Calculated properties

| compound | symmetry | system | functional | remark | result |
|---|---|---|---|---|---|
| Al-Zr compound Al$_{3}$Zr | No. 139 | aluminum self-interstitial, D0_23 structure | r2SCAN + transition-state theory with r2SCAN vibrations | this method missed its lab check on diffusion in compounds; a lower path may exist | log10 of the defect diffusion coefficient along the c axis in cm²/s at 300 °C -13.1 |
| monoclinic HfO$_{2}$ | No. 14 | nitrogen–hydrogen complex ($\mathrm{N_{i}}$–$\mathrm{H_{i}}$), lowest-energy structure taken separately for each charge | DD-r2SCAN | not checked against measurements | relaxation volume of the defect with charge +2, electron chemical potential at the VBM 4.1 Å3; Ω$_{rel}$ for q = +2 with E$_{F}$ at the conduction-band minimum 6.6 Å3; linear strain dependence of the formation energy under in-plane biaxial tension on (001), defect charge +2, Fermi level pinned at the valence band edge -120 meV/%; first derivative of the defect formation energy with respect to tensile strain, [100] uniaxial stress, q = +2, Fermi level pinned at the top of the valence band 7 meV/% |
| Si$_{2}$N$_{2}$O (amorphous) | - | reaction Si-N + HBr → Si-Br + H-N of one molecule with one Si-N bond, cleavage of one typical 1.76 Å bond between the attacked Si (bonded to 1 O, 3 N) and N (bonded to 3 Si, at 134° and 139° to the cleaved bond) | r2SCAN+rVV10 | a learned potential made the glass; the molecule splits at another bond first | zero-point energy correction to the reaction energy (relative to the free gas and the empty glass) 0.18 eV |
| amorphous 2:1:1 indium-gallium-zinc oxide | - | In atom (bonded to 6 O; 2.71 Å from the defect) at interstitial H (charge -1; as H on metal; nearest metals In at 1.8 Å, Ga at 2.6 Å, Zn at 2.7 Å, Zn at 2.7 Å and In at 2.7 Å) | HSE06 on r2SCAN geometries | such values missed their lab check, which had only other elements; a learned potential made the glass; usually not the lowest form at this charge; includes a lasting rearrangement of the glass | nuclear quadrupole interaction constant C_Q(¹¹⁵In) -187 MHz |